Calculated properties

Within transition-state theory on rev-vdW-DF2//r²SCAN+rVV10 (no better than guessing on published processes), the initial uptake of tetrakis(tert-butoxo)hafnium with no inhibitor on bare Cu(111) versus AlN(0001), with NH2 on three in four of the top Al atoms and NH3 on the rest (precursor at 10 Pa) (remark: this method missed its lab check on sticking probabilities; first steps on ideal surfaces, not a film's selectivity; the limits are for a further step that takes 1 s or no time; this approach missed its lab check on selectivity) is found to have a lower limit of log10 r_uptake(Cu(111)) − log10 r_uptake(AlN) at 250 °C of 7.0, a lower limit of log10 r_uptake(Cu(111)) − log10 r_uptake(AlN) at 350 °C of 4.6, an upper estimate of log10 of the uptake rate on Cu(111) relative to AlN at 250 °C of 10.0 and an upper estimate of log10 of the uptake rate on Cu(111) relative to AlN at 350 °C of 8.9.